DFT results

Calculations on a sheet of SnPt2S2Se4 (C2/m) (1 layer) with rVV10 yield an ionization energy of 6.03 eV.

With r²SCAN+rVV10, we obtain for the (10-10) surface of ScPtNiGa (P63mc) (7.2 Å film) (remark: doubtful: it includes the strain energy of another functional's geometry) a surface energy of 2.25 J/m2.

Calculations on tetragonal Y$_{2}$Pd$_{2}$Ga (P4/mbm) with DFT-PBEsol yield a bulk modulus of 96 GPa.

Calculations on a neutral O vacancy in tetragonal Ba$_{5}$Au$_{2}$O$_{8}$ (I4/mmm) (30-atom supercell, elemental reference states) with DFT-r2SCAN yield a formation energy of 2.57 eV.

Calculations on the tetragonal Ta$_{5}$Fe (101) surface (P4/mmm) (12.1 Å thick) with DFT-HSE06 yield a density of states within about 0.2 eV of the Fermi level of 0.728 states/eV per atom, a spin polarisation near the Fermi level of -3.83 % and a largest spin moment on one atom of 2.593 μB.

Calculations on substitutional Ra on the Cs site in orthorhombic CsBF$_{4}$ (Pnma) (sublattice concentration 1/4) with r²SCAN+rVV10 (remark: doubtful) yield a net spin moment of the cell of 0.500 μB and a largest spin moment on one atom of 0.054 μB.

Calculations on a neutral Pd-on-Al antisite in rhombohedral Pd$_{4}$In$_{3}$Al (R3) (calculated in a cell of 32 atoms) with r²SCAN+rVV10 yield a density of states within about 0.4 eV of the Fermi level of 0.364 states/eV per atom.

Calculations on tetragonal Y$_{2}$BiO$_{2}$ (I4/mmm) with DFT-PBEsol yield a lattice constant a of 3.836 Å and a lattice constant c of 13.35 Å. Experiment gives it a = 3.874, c = 13.262 Å (ThCr2Si2 type, polycrystal, post-oxidized with Y2O3, excess O incorporated, powder XRD Rietveld).

Calculations on NaSc2BiO6 (R3) with DFT-r2SCAN yield a lattice constant a of 5.481 Å and a lattice constant c of 14.69 Å.

With DFT-PBEsol, we obtain for the orthorhombic Ba$_{2}$Ag (010) surface (Pnma) (7.1 Å thick) a density of states within about 0.2 eV of the Fermi level of 1.164 states/eV per atom.

Calculations on triclinic Ge$_{4}$Se$_{5}$O$_{3}$ (P1) with vdW-DF-cx (remark: doubtful: it includes the strain energy of another functional's geometry) yield a formation energy of -0.59 eV/atom.

Calculations on monoclinic Hg$_{2}$SrZnO$_{4}$ (P2/m) with MACE-MPA-0+D3(BJ) (machine-learned potential) yield an energy of mixing from HgZnO2 and HgSrO2 in the R-3m structure of 77.61 meV/atom.

Calculations on monoclinic ZnHg$_{2}$Se$_{3}$ (Cm) with PET-OMat-S+D3(BJ) (machine-learned potential) yield a volume of 27.0 Å³/atom.

Calculations on BaSrZrTiO6 (F-43m) with SevenNet-0+D3(BJ) (machine-learned potential) yield a bulk modulus of 165 GPa.

With DFT-r2SCAN, we obtain for substitutional Ni on the Pt site (site 1 of 7) in monoclinic Ru$_{5}$Pt$_{7}$ (Cm) (sublattice concentration 1/21) a density of states within about 0.4 eV of the Fermi level of 1.014 states/eV per atom.

Calculations on the half-Heusler CaAuBi (110) surface (9.7 Å thick) with DFT-PBEsol yield a density of states within about 0.2 eV of the Fermi level of 0.199 states/eV per atom.